Computed values

r²SCAN+rVV10 run on amorphous Zn66Si17W11Sn6 oxide (remark: a learned potential made the glass) finished: density = 5.353 g/cm³, Young's modulus = 81.5 GPa, mean coordination of the cations = 4.52, mean bond length = 1.927 Å, formation energy = -2.01 eV/atom
r2SCAN run on Co–Fe–B glass (63 at.% Co, 20 at.% Fe and 17 at.% B) (remark: a learned potential made the glass) finished: density = 8.177 g/cm³, mean coordination = 12.3, mean bond length = 2.444 Å, formation energy = 0.0262 eV/atom
r2SCAN run on Fe–Mo–B glass (59 at.% Fe, 11 at.% Mo and 30 at.% B) (remark: a learned potential made the glass) finished: density = 7.526 g/cm³, mean bond length = 2.447 Å, formation energy = 0.0164 eV/atom
r²SCAN+D3 run on amorphous Ge22Si12Te66 (remark: a learned potential made the glass) finished: theoretical gap without tail states = 1.06 eV
r²SCAN with HSE06's shift run on As–Sb–Te–Se glass (24 at.% As, 24 at.% Sb, 29 at.% Te and 23 at.% Se) (remark: a learned potential made the glass) finished: refractive index at 1550 nm = 4.106
r²SCAN+rVV10 run on Ga–Ge–Se–S glass (30 at.% Ga, 8 at.% Ge, 55 at.% Se and 7 at.% S) (remark: a learned potential made the glass) finished: density = 4.513 g/cm³, Young's modulus = 31.8 GPa, mean coordination = 3.06, mean bond length = 2.417 Å, formation energy = -0.496 eV/atom
r²SCAN with HSE06's shift run on Sb–Se glass (45 at.% Sb and 55 at.% Se) (remark: a learned potential made the glass; this method failed a lab check: Tauc gap, between like materials) finished: theoretical Tauc gap = 1.12 eV
r2SCAN run on Fe–Si–B glass (62 at.% Fe, 12 at.% Si and 26 at.% B) (remark: a learned potential made the glass) finished: density = 6.721 g/cm³, mean coordination = 11.7, mean bond length = 2.416 Å, formation energy = -0.0423 eV/atom
r²SCAN+rVV10 run on Ge–Sb–Se–S glass (23 at.% Ge, 29 at.% Sb, 24 at.% Se and 24 at.% S) (remark: a learned potential made the glass) finished: density = 4.591 g/cm³, Young's modulus = 23.3 GPa, mean coordination = 2.80, mean bond length = 2.524 Å, formation energy = -0.125 eV/atom
r²SCAN+rVV10 run on Ta0.73Al0.21W0.06Ox glass (remark: a learned potential made the glass) finished: density = 6.716 g/cm³, Young's modulus = 90.4 GPa, mean coordination of the cations = 5.36, mean bond length = 1.926 Å, formation energy = -2.99 eV/atom
r²SCAN with HSE06's shift run on Ge–Se glass (44 at.% Ge and 56 at.% Se) (remark: a learned potential made the glass; this method failed a lab check: Tauc gap, between like materials) finished: theoretical Tauc gap = 1.14 eV
r2SCAN run on amorphous In67Sn17Zr10Zn6 oxide (remark: a learned potential made the glass) finished: static dielectric constant = 16.2
r²SCAN+rVV10 run on Ge–Se glass (27 at.% Ge and 73 at.% Se) (remark: a learned potential made the glass) finished: density = 4.096 g/cm³, Young's modulus = 14.2 GPa, mean coordination = 2.54, mean bond length = 2.375 Å, formation energy = -0.164 eV/atom
r²SCAN with HSE06's shift run on amorphous Zr84Ti9Ta7 oxide (remark: a learned potential made the glass) finished: theoretical Tauc gap = 4.61 eV, refractive index at 633 nm = 2.212
r²SCAN+rVV10 run on indium zinc tin oxide glass (In0.49Zn0.32Sn0.19O1.435) (remark: a learned potential made the glass) finished: density = 6.468 g/cm³, Young's modulus = 109 GPa, mean coordination of the cations = 5.18, mean bond length = 2.090 Å, formation energy = -1.72 eV/atom
r²SCAN+rVV10 run on germanium-tellurium glass (20 at.% Ge and 80 at.% Te) (remark: a learned potential made the glass) finished: Young's modulus = 19.1 GPa, mean coordination = 2.53, mean bond length = 2.721 Å, formation energy = 0.0788 eV/atom
r²SCAN with HSE06's shift run on amorphous Al68Si27P5 oxide (remark: a learned potential made the glass) finished: theoretical Tauc gap = 6.03 eV, refractive index at 633 nm = 1.586
r²SCAN with HSE06's shift run on amorphous Zr75Ba25 oxide (remark: a learned potential made the glass) finished: theoretical Tauc gap = 5.16 eV, refractive index at 633 nm = 2.061
r²SCAN with HSE06's shift run on amorphous Si70B30 oxynitride with 31% N (remark: a learned potential made the glass) finished: theoretical Tauc gap = 5.43 eV, refractive index at 633 nm = 1.626
r2SCAN run on Si0.64Al0.3Ti0.06Ox glass (remark: a learned potential made the glass) finished: theoretical gap with tail states = 3.25 eV
r2SCAN run on amorphous Al91Hf9 oxide (remark: a learned potential made the glass) finished: static dielectric constant = 9.67
r²SCAN with HSE06's shift run on amorphous Sn51In30W19 oxide (remark: a learned potential made the glass) finished: theoretical Tauc gap = 3.23 eV, refractive index at 633 nm = 2.090
r2SCAN run on Zr0.68Al0.17Si0.15Ox glass (remark: a learned potential made the glass) finished: static dielectric constant = 18.8
HSE06 run on Si-Ta-O-N glass (cation ratio Si:Ta = 79:21, N/(N+O) = 0.21) (remark: a learned potential made the glass) finished: theoretical gap with tail states = 4.11 eV
r2SCAN run on Hf0.62Al0.27Zr0.11Ox glass (remark: a learned potential made the glass) finished: static dielectric constant = 18.4
r²SCAN with HSE06's shift run on yttrium lanthanum oxide glass (La/(Y+La) = 0.14) (remark: a learned potential made the glass) finished: theoretical Tauc gap = 5.18 eV, refractive index at 633 nm = 2.003
r²SCAN+rVV10 run on Hf0.47Zr0.28Ta0.13Al0.12Ox glass (remark: a learned potential made the glass) finished: density = 7.542 g/cm³, Young's modulus = 131 GPa, mean coordination of the cations = 6.14, mean bond length = 2.073 Å, formation energy = -3.55 eV/atom
r²SCAN with HSE06's shift run on Si0.5La0.34P0.16Ox glass (remark: a learned potential made the glass) finished: refractive index at 633 nm = 1.703
r²SCAN with HSE06's shift run on amorphous Ge48As20Te32 (remark: a learned potential made the glass; this method failed a lab check: Tauc gap, between like materials) finished: theoretical Tauc gap = 0.358 eV
r2SCAN run on Ge–Se–S glass (9 at.% Ge, 67 at.% Se and 24 at.% S) (remark: a learned potential made the glass) finished: static dielectric constant = 6.79
r2SCAN run on Ta0.69Zr0.31Ox glass (remark: a learned potential made the glass) finished: static dielectric constant = 19.4
r²SCAN with HSE06's shift run on amorphous Al72Si13Ti8Hf7 oxide (remark: a learned potential made the glass) finished: theoretical Tauc gap = 3.98 eV, refractive index at 633 nm = 1.750